{"compound": "In3Al2AsSb4", "space_group": "C2", "system": "(100) surface, 19.8 Å film", "method": "DFT (r2SCAN)", "surface energy [J/m²]": 0.7}
{"compound": "Ta3Al2C", "space_group": "P4132", "system": "(001) surface, 3.5 Å film", "method": "hybrid DFT (HSE06)", "remark": "doubtful: it includes the strain energy of another functional's geometry", "surface energy [J/m²]": 3.1}
{"compound": "rhombohedral Al3In2P3Sb2 (11-20)", "space_group": "#160", "system": "t_film = 6.2 Å", "method": "HISS", "remark": "doubtful: it includes the strain energy of another functional's geometry", "surface energy [J/m²]": 0.7}
{"compound": "Sc2AsS", "space_group": "R-3m", "system": "(11-20) surface, 5.6 Å film", "method": "CHGNet 0.3.0 (machine-learned potential)", "surface energy [J/m²]": 0.6}
{"compound": "VOF", "space_group": "P41212", "system": "(001) surface, 12.1 Å film", "method": "DFT (r2SCAN)", "surface energy [J/m²]": 1.5}
{"compound": "tetragonal Au3Hf2 (100)", "space_group": "#129", "system": "t_film = 3.5 Å", "method": "DFT (r2SCAN)", "surface energy [J/m²]": 1.7}
{"compound": "orthorhombic C2HfTa2 (010)", "space_group": "#71", "system": "t_film = 6.5 Å", "method": "PET-OMAD-S (machine-learned potential)", "surface energy [J/m²]": 2.4}
{"compound": "orthorhombic IrScY (001)", "space_group": "#62", "system": "t_film = 17.1 Å", "method": "DFT (r2SCAN)", "surface energy [J/m²]": 1.2}
{"compound": "orthorhombic Ag4Ge2Sr (100)", "space_group": "#65", "system": "t_film = 6.6 Å", "method": "HISS", "remark": "doubtful: it includes the strain energy of another functional's geometry", "surface energy [J/m²]": 1.0}
{"compound": "hexagonal AuIn2La3Mg3 (10-10)", "space_group": "#189", "system": "t_film = 13.3 Å", "method": "hybrid DFT (HSE06)", "remark": "doubtful: it includes the strain energy of another functional's geometry", "surface energy [J/m²]": 1.1}
{"compound": "SrIrCuZn", "space_group": "R3m", "system": "(11-20) surface, 8.6 Å film", "method": "r2SCAN+SOC", "surface energy [J/m²]": 1.2}
{"compound": "rhombohedral F6KRh (11-20)", "space_group": "#166", "system": "t_film = 7.5 Å", "method": "DFT-PBEsol", "surface energy [J/m²]": 0.1}
{"compound": "tetragonal CdSe4Sn3 (110)", "space_group": "#123", "system": "t_film = 14.7 Å", "method": "r2SCAN+SOC", "remark": "doubtful: it includes the strain energy of another functional's geometry", "surface energy [J/m²]": 0.2}
{"compound": "tetragonal Ag2AlGaY (100)", "space_group": "#129", "system": "t_film = 4.1 Å", "method": "DFT-PBEsol", "surface energy [J/m²]": 1.3}
{"compound": "trigonal Pb5S4Se2Sn (10-10)", "space_group": "#164", "system": "t_film = 3.6 Å", "method": "hybrid DFT (HSE06)", "remark": "doubtful: it includes the strain energy of another functional's geometry", "surface energy [J/m²]": 0.4}
{"compound": "tetragonal MgPd2Zr (110)", "space_group": "#123", "system": "t_film = 9.1 Å", "method": "PET-OMAD-S (machine-learned potential)", "surface energy [J/m²]": 1.3}